elemental silicon (Si), complex formed by a substitutional Sn dopant and Co at an interstitial site, charge +1, spin 1, about C2v symmetry, nucleus: Co with 9 Si at 2.40 to 2.77 Å and 1 Sn at 2.85 Å, part of the defect and with the most spin
functional: PBEsol on HSE06 geometries
remark: not checked against measurements
⁵⁹Co NQCC: -13.4 MHz